{"compound": "Ta12Ca7SiO38", "space_group": "R3, No. 146", "system": "(02-21) surface", "method": "r2SCAN meta-GGA", "surface energy γ [J/m^2]": 0.84}
{"compound": "Ga2PdY", "space_group": "Cmcm, No. 63", "method": "r2SCAN+rVV10", "cell volume per atom [Å3/atom]": 18.1}
{"compound": "Pt2Mg9Sr", "space_group": "I4_1/amd, No. 141", "method": "GGA-PBEsol", "volumetric mass density [g/cm^3]": 4.47, "formation energy with respect to competing phases [meV per atom]": 39, "DOS at the Fermi level [per eV per atom]": 0.63}
{"compound": "Ca12V7MoO32", "space_group": "P1", "method": "r2SCAN meta-GGA", "remark": "the magnetic order is undecided", "total magnetic moment per atom [Bohr magnetons per atom]": 0.02}